formula	symmetry	system	functional	surface energy σ [J m⁻²]
Nb2Fe2GeSi	Pmc21	(130) surface	DFT-r2SCAN	2.26
Ba2FeTaO6	Fm-3m	(100) surface	r²SCAN+U	1.21
orthorhombic AlCu4Sr	Cmmm	(100) slab	DFT-r2SCAN	1.11
La31IrO48	R-3	(0001) surface	DFT-r2SCAN	0.78
hexagonal W2PdN3	P-6m2	(20-21) slab	DFT-PBEsol	2.43
hexagonal MoTeSe	P6_3mc	(11-28) slab	r²SCAN+rVV10	0.86
tetragonal ScS2H	I4_1md	(112) slab	DFT-r2SCAN	0.51
BeF2	P-1	(1-11) surface	r²SCAN+rVV10	0.54